Compound; Symmetry; Case; Functional; Remark; Density of states within about 0.2 eV of the Fermi level [states/eV per atom]
(001)-oriented Mg4YPt2 surface; P42/mnm; 6.7 Å thin film; vdW-DF; doubtful; 0.563